Computed values

crystal  symmetry  system  theory  result
In4RhY  Cmcm, orthorhombic  -  DFT (r2SCAN)  reflectivity for light of wavelength 450 nm 57 %; reflectivity for light of wavelength 550 nm 59 %; reflectivity for light of wavelength 633 nm 59 %; reflectivity for light of wavelength 650 nm 59 %
FeSn4  P4/mmm  -  DFT (r2SCAN)  density of states at the Fermi energy including spin-orbit interaction 0.35 per eV per atom
Pd7ZrSb2  I4/mmm, tetragonal  -  DFT (r2SCAN)  mean atoms-in-molecules (AIM) basin volume for Zr 12.5 Å3; mean atoms-in-molecules (AIM) basin volume for Pd 18.3 Å3; mean atoms-in-molecules (AIM) basin volume for Sb 19.8 Å3
Sn4Pd4Sr3  Immm, orthorhombic  -  DFT (r2SCAN)  interband ε2 at 3 eV 5.8; interband ε2 at 5 eV 5.4
K2CaCd2O4  C2/m  -  DFT (r2SCAN)  density of states effective mass for electrons 0.55 m₀; Nc at room temperature 1e+19 cm⁻³; energy of the next conduction band above the lowest one 2.39 eV; hole effective mass 4.0 m₀; mh* (DOS) 5.7 m₀; valence-band effective DOS at room temperature 3.4e+20 cm⁻³
Al2BaGe2  I4/mmm, tetragonal  -  DFT (r2SCAN)  ε1 at 633 nm 3.1; imaginary part of the dielectric function at 633 nm 19
RaGdFe2O5  P4/mmm  155Gd Mössbauer spectrum  DFT (r2SCAN)  δ(Gd) relative to the SmPd3 source 0.59 mm/s; Gd quadrupole interaction eQV_zz 0.99 mm/s; Gd-site Vzz 2.24 ×10²¹ V/m²; asymmetry parameter of the electric field gradient at Gd 0.22
C16H24Br2N4O2S2  P-1  -  r2SCAN+rVV10 shifted to the HSE06 gap  E_onset (direct absorption, α = 1/μm) 4.27 eV; theoretical offset of the absorption onset above the band gap 0.00 eV; E_onset (direct absorption, α = 10/μm) 4.37 eV; optical absorption coefficient for vertical transitions at a wavelength of 589 nm 0.00 per μm; ideal solar cell efficiency η (thickness L = 0.5 μm, direct absorption) 0.0 %
V2Ru5Si  Pbam  -  DFT (r2SCAN)  interband ε2 at 3 eV 33; interband ε2 at 5 eV 10
safflorite (cobalt diarsenide)  Pnnm, orthorhombic  -  DFT (r2SCAN)  reflectivity for light of wavelength 450 nm 56 %; reflectivity for light of wavelength 550 nm 48 %; reflectivity for light of wavelength 633 nm 46 %; reflectivity for light of wavelength 650 nm 46 %
(C12H14N2)Br2  P-1, triclinic  -  r2SCAN+rVV10 shifted to the HSE06 gap  E_onset (direct absorption, α = 1/μm) 3.31 eV; theoretical offset of the absorption onset above the band gap 0.08 eV; E_onset (direct absorption, α = 10/μm) 3.48 eV; optical absorption coefficient for vertical transitions at a wavelength of 589 nm 0.00 per μm; ideal solar cell efficiency η (thickness L = 0.5 μm, direct absorption) 2.3 %
K3BN2  R-3c, rhombohedral  -  DFT (r2SCAN)  atomic volume 19.1 Å3/atom